{"formula": "Ba4Zr3O10", "sg": "I4/mmm", "xc": "PBEsol", "formation energy [eV per atom]": -3.31}
{"formula": "Cu6PbWS8", "sg": "F-43m", "xc": "PBEsol", "formation energy [eV per atom]": -0.37}
{"formula": "Ag5Mn2Sb", "sg": "I4mm", "xc": "PBEsol", "formation energy [eV per atom]": 0.20}
{"formula": "Pt2Zr", "sg": "Immm", "xc": "r2SCAN", "formation energy [eV per atom]": -1.09}
{"formula": "MgMnO6PbZn", "sg": "R3", "xc": "r2SCAN", "formation energy [eV per atom]": -1.81}
{"formula": "OPb2Se", "sg": "P4/nmm", "xc": "PBEsol", "formation energy [eV per atom]": -0.65}
{"formula": "BaP2Ti", "sg": "R-3m", "xc": "HSE06", "remark": "doubtful: it includes the strain energy of another functional's geometry", "formation energy [eV per atom]": -1.06}
{"formula": "ScV2", "sg": "P6/mmm", "xc": "PBEsol", "formation energy [eV per atom]": 0.28}
{"formula": "Ru7Rh2Ni", "sg": "P3m1", "xc": "HSE06", "formation energy [eV per atom]": 0.06}
{"formula": "MgScIn6", "sg": "P4/mmm", "xc": "PET-OMat-S (machine-learned potential)", "formation energy [eV per atom]": -0.17}
{"formula": "Ag2Mo", "sg": "Immm", "xc": "r2SCAN", "formation energy [eV per atom]": 0.66}
{"formula": "CdO6Sr2U", "sg": "Fm-3m", "xc": "r2SCAN", "formation energy [eV per atom]": -2.84}
{"formula": "Ru5Ni2Si2Ge2", "sg": "P3m1", "xc": "r2SCAN", "formation energy [eV per atom]": -0.21}
{"formula": "Li2PdY3", "sg": "P4/mmm", "xc": "MS-PBEl", "remark": "doubtful: it includes the strain energy of another functional's geometry", "formation energy [eV per atom]": -0.23}
{"formula": "PtSeTe", "sg": "P-3m1", "xc": "rev-vdW-DF2", "formation energy [eV per atom]": -0.32}
{"formula": "AgRhGeS4", "sg": "Imma", "xc": "PBEsol", "formation energy [eV per atom]": -0.46}